DFT results

## Si(110), with one H on each top Si atom, reaction Si-H* + Si2H6 → Si-SiH3* + SiH4, 1.25 nm² cell, gas at 10 Pa
transition-state theory on r2SCAN+rVV10 results
remark: not checked against measurements
Arrhenius desorption energy E$_{des}$ of the gaseous product, T = 250 °C: 0.03 eV
lg(A/s⁻¹), desorption of the gaseous product, T = 250 °C: 13.2
log10 of the desorption rate constant of the gaseous product in s⁻¹ at 250 °C: 12.9

## NH$_{2}$/NH-terminated amorphous Si$_{3}$N$_{4}$ (4.3 NH$_{2}$/nm², 4.3 NH/nm²), reaction N-H* + Hf(NO3)4 → N-Hf(NO3)3* + HNO3, cell footprint 1.16 nm², gas pressure set to 10 Pa
transition-state theory on ωB97M-V//r2SCAN+rVV10 results
remark: not checked against measurements; its edge-sharing tetrahedra may be unusually reactive; one patch of a glass that a learned potential made; the slab has a lower form
Arrhenius desorption energy E$_{des}$ of the gaseous product, T = 250 °C: 0.45 eV
log10 of the desorption rate constant of the gaseous product in s⁻¹ at 250 °C: 12.6

## hydroxylated m-ZrO$_{2}$($\bar{1}$11) surface (4.5 bridging OH/nm²), reaction O-H* + SiMe2(NMe2)2 → O-SiMe2(NMe2)* + HNMe2 (SiMe2(NMe2)2 = bis(dimethylamino)dimethylsilane), cell footprint 1.33 nm², gas pressure set to 10 Pa
transition-state theory on r2SCAN+rVV10 results
remark: not checked against measurements
Arrhenius desorption energy E$_{des}$ of the gaseous product, T = 250 °C: 0.35 eV
lg(A/s⁻¹), desorption of the gaseous product, T = 250 °C: 16.3
log10 of the desorption rate constant of the gaseous product in s⁻¹ at 250 °C: 12.9

## a-SiO$_{2}$ (4.1 OH/nm²), reaction [C2H2N3]* + Mo(CO)6 → [C2H2N3]Mo(CO)5* + CO at a full inhibitor layer of 1,2,4-triazole (bound by triazole + OH* → C2H2N3* + H2O; 3.4 per nm²), less one molecule per cell,, cell footprint 1.45 nm², gas pressure set to 10 Pa
transition-state theory on ωB97M-V//r2SCAN+rVV10 results
remark: not checked against measurements; one patch of a glass that a learned potential made; the slab has a lower form; with estimated vibrations
Arrhenius desorption energy E$_{des}$ of the gaseous product, T = 250 °C: 0.25 eV
log10 of the desorption rate constant of the gaseous product in s⁻¹ at 250 °C: 11.1

## a-Si$_{2}$N$_{2}$O (NH$_{2}$: 1.7 nm⁻², OH: 3.4 nm⁻², NH: 3.4 nm⁻²), reaction Ru(tmm)(CO)3 → Ru(tmm)(CO)2* + CO (Ru(tmm)(CO)3 = tricarbonyl(trimethylenemethane)ruthenium) at a full inhibitor layer of (dimethylamino)trimethylsilane (bound by SiMe3(NMe2) + H* → SiC3H9* + C2H7N; 2.5 per nm²), cell footprint 1.18 nm², gas pressure set to 10 Pa
transition-state theory on rev-vdW-DF2//r2SCAN+rVV10 results
remark: not checked against measurements; a spectator ligand has slipped on or left its metal; its edge-sharing tetrahedra may be unusually reactive; one patch of a glass that a learned potential made; the slab has a lower form; with estimated vibrations
Arrhenius desorption energy E$_{des}$ of the gaseous product, T = 250 °C: 0.09 eV
log10 of the desorption rate constant of the gaseous product in s⁻¹ at 250 °C: 12.5

## hydroxylated w-ZnO(0001) with 5.6 bridging OH nm⁻², reaction O-H* + Hf(NMe2)4 → O-Hf(NMe2)3* + HNMe2 (Hf(NMe2)4 = tetrakis(dimethylamido)hafnium), cell footprint 1.08 nm², gas pressure set to 10 Pa
transition-state theory on rev-vdW-DF2//r2SCAN+rVV10 results
remark: not checked against measurements; the polar slab has an unscreened field
Arrhenius desorption energy E$_{des}$ of the gaseous product, T = 250 °C: 0.55 eV
log10 of the desorption rate constant of the gaseous product in s⁻¹ at 250 °C: 13.0

## bare Ru(0001) surface, reaction [C6H17N2Si]* + Ru(PhEt)(Et-chd) → [C6H17N2Si]Ru(PhEt)* + Et-chd (Ru(PhEt)(Et-chd) = (1-ethyl-1,4-cyclohexadiene)(ethylbenzene)ruthenium) at a full inhibitor layer of bis(dimethylamino)dimethylsilane (bound by SiMe2(NMe2)2 → SiC6H17N2* + ½ H2; 1.9 per nm²), cell footprint 1.57 nm², gas pressure set to 10 Pa
transition-state theory on optB88-vdW//r2SCAN+rVV10 results
remark: not checked against measurements; the separated products may be too high; with estimated vibrations
Arrhenius desorption energy E$_{des}$ of the gaseous product, T = 250 °C: 1.01 eV
log10 of the desorption rate constant of the gaseous product in s⁻¹ at 250 °C: 3.7

## amorphous WO3 with 4.1 OH per nm² (a model of tungsten's native oxide), reaction O-H* + Ru(EtCp)2 → O-Ru(EtCp)* + EtCpH (Ru(EtCp)2 = bis(ethylcyclopentadienyl)ruthenium) at a full inhibitor layer of acetic acid (bound by AcOH + OH* → C2H3O2* + H2O; 3.4 per nm²), less one molecule per cell,, 1.46 nm² cell, gas at 10 Pa
transition-state theory on r2SCAN+rVV10 results
remark: not checked against measurements; one patch of a glass that a learned potential made; the separated products may be too high; with estimated vibrations
Arrhenius desorption energy E$_{des}$ of the gaseous product, T = 250 °C: 0.80 eV
lg(A/s⁻¹), desorption of the gaseous product, T = 250 °C: 19.6
log10 of the desorption rate constant of the gaseous product in s⁻¹ at 250 °C: 11.9

## amorphous HfO2 with 6.7 OH per nm², reaction [C4H10O3P]* + Ru(tmm)(CO)3 → [C4H10O3P]Ru(tmm)(CO)2* + CO (Ru(tmm)(CO)3 = tricarbonyl(trimethylenemethane)ruthenium) at a full inhibitor layer of butylphosphonic acid (bound by BuPO3H2 + OH* → PC4H10O3* + H2O; 3.3 per nm²), less one molecule per cell,, 1.19 nm² cell, gas at 10 Pa
transition-state theory on r2SCAN+rVV10 results
remark: not checked against measurements; one patch of a glass that a learned potential made; the separated products may be too high; with estimated vibrations
Arrhenius desorption energy E$_{des}$ of the gaseous product, T = 250 °C: 0.10 eV
lg(A/s⁻¹), desorption of the gaseous product, T = 250 °C: 13.9
log10 of the desorption rate constant of the gaseous product in s⁻¹ at 250 °C: 12.9

## a-Ta$_{2}$O$_{5}$ (4.7 OH/nm²), reaction O-H* + HfI4 → O-HfI3* + HI, cell footprint 1.27 nm², gas pressure set to 10 Pa
transition-state theory on optB88-vdW//r2SCAN+rVV10 results
remark: not checked against measurements; one patch of a glass that a learned potential made; the slab has a lower form
Arrhenius desorption energy E$_{des}$ of the gaseous product, T = 250 °C: 0.51 eV
log10 of the desorption rate constant of the gaseous product in s⁻¹ at 250 °C: 10.2

## a-TiO$_{2}$ (4.1 OH/nm²), reaction O-H* + Ru(EtCp)2 → O-Ru(EtCp)* + EtCpH (Ru(EtCp)2 = bis(ethylcyclopentadienyl)ruthenium) at a full inhibitor layer of 3-hexyne (bound by hexyne + H* → C6H11*; 2.7 per nm²), less one molecule per cell,, cell footprint 1.46 nm², gas pressure set to 10 Pa
transition-state theory on r2SCAN+rVV10 results
remark: not checked against measurements; one patch of a glass that a learned potential made; the separated products may be too high; with estimated vibrations
Arrhenius desorption energy E$_{des}$ of the gaseous product, T = 250 °C: 1.33 eV
lg(A/s⁻¹), desorption of the gaseous product, T = 250 °C: 18.3
log10 of the desorption rate constant of the gaseous product in s⁻¹ at 250 °C: 5.5

## amorphous Al2O3 with 7.2 OH per nm², reaction O-H* + AlMe2(OiPr) → O-AlMe2* + iPrOH (AlMe2(OiPr) = isopropoxodimethylaluminium) at a full inhibitor layer of (dimethylamino)trimethylsilane (bound by SiMe3(NMe2) + H* → SiC3H9* + C2H7N; 2.7 per nm²), 1.11 nm² cell, gas at 10 Pa
transition-state theory on rev-vdW-DF2//r2SCAN+rVV10 results
remark: not checked against measurements; one patch of a glass that a learned potential made; the slab has a lower form; with estimated vibrations
Arrhenius desorption energy E$_{des}$ of the gaseous product, T = 250 °C: 0.66 eV
log10 of the desorption rate constant of the gaseous product in s⁻¹ at 250 °C: 11.7